Calculated properties

K2LiGaF6 [Fm-3m] (at 2.5 gigapascals) was studied in vdW-DF3-opt2, where its calculated direct band gap equals 6.477 eV.

Within DFT (r2SCAN), MgZn3Se3Te [P3m1] is found to have a calculated direct band gap of 1.092 eV.

RbTaP2O8 [C2/m] (uniaxial strain ε = +1% along [001]) was studied in hybrid DFT (HSE06), where its calculated direct band gap equals 5.132 eV.

Mg2Hg2SSe3 [R3m] (uniaxial strain ε = +0.75% along [1-100]) was studied in hybrid DFT (HSE06), where its calculated direct band gap equals 0.918 eV, its strain energy equals -0.044 meV/atom and its axial stress under uniaxial loading (tensile positive) equals 0.347 GPa.